We ran r²SCAN+rVV10 on Al1 Cu1 Hg2 S4 (No. 121) and found that its mean atomic volume is 22 Å^3/atom.
We ran hybrid DFT (HSE06) on Ag1 In1 Mo2 O8 (No. 13) and found that its mean atomic volume is 13 Å^3/atom.
When La3 Pb1 Sn6 (No. 65) is calculated with DFT (r2SCAN), the shear modulus μ is 30 GPa and the Young's modulus E is 76 GPa.
We ran r²SCAN+rVV10 for the defects, against the other code's G0W0 band edges on Al2 Ge1 N4 Zn1 (No. 121) and found that its p-type Fermi-level pinning energy relative to the G₀W₀ valence band maximum is 2.58 eV and its n-type doping limit below the G0W0 CBM is 1.08 eV.
We ran DFT (r2SCAN) on Cu7 Ho3 Si4 (No. 12) and found that its shear modulus μ is 70 GPa and its Young's modulus E is 176 GPa.
When Cu on Al's site in Ga3AlP4 (I-42m) is calculated with the study of a defect (r²SCAN, against HSE06's band edges, with one trapped carrier's self-interaction removed), the defect formation enthalpy at mid-gap EF under the growth conditions most favourable to the defect is 1.00 eV and the E_form (lowest-energy defect site, midgap EF, growth conditions favouring the defect) is 1.00 eV.
When Ge1 Mg2 Rh1 (No. 194) is calculated with DFT (r2SCAN), the formation energy per atom is -0.5 eV atom⁻¹.
When Fe4 Sc1 Y1 (No. 216) is calculated with DFT (r2SCAN), the formation energy of the most stable exchange antisite pair is -0.10 eV.
When Ge on P's site in beta-CdP2 (P43212) is calculated with r²SCAN, against HSE06's band edges, the depth of the donor charge transition level from the CBM is 1.83 eV, the acceptor ionization energy ΔEA from the valence band edge is 0.78 eV and the energy separation between the deepest defect level and the nearest band edge is 0.78 eV.
When As1 Cu3(0001) surface (No. 194) is calculated with RPBE (remark: on (0001), next to As and Cu), the dissociative chemisorption energy of O2 with fragments on neighbouring sites at the RPBE level is -2.40 eV.
When Fe3Rh4Si (I4/mmm) is calculated with DFT (r2SCAN), the density is 9.58 g cm⁻³, the E_compound − E_competing phases is 19 meV atom⁻¹, the E_coh is 5.46 eV atom⁻¹ and the density of states at the Fermi level is 0.48 per eV per atom.
We ran r²SCAN+D4 on Ge2As2Te5 (P-3m1) and found that its mean atomic volume is 27 Å^3/atom.